DFT results

We ran DD-PBE0 on HSE06 geometries on the point defect N_{O} in rutile tin(IV) oxide (charge +2, spin 1/2, about C1 symmetry, nucleus: Sn with 5 O at 1.94 to 2.44 Å and 1 N at 2.06 Å, 2.06 Å from the atom with the most spin) (remark: this charge is never the stable one; the isotropic part lacks core polarization) and found that its isotropic ¹¹⁹Sn hyperfine coupling constant A_iso is 329 MHz and its anisotropic ¹¹⁹Sn hyperfine coupling constant b (A∥ = a + 2b) is 4.38 MHz.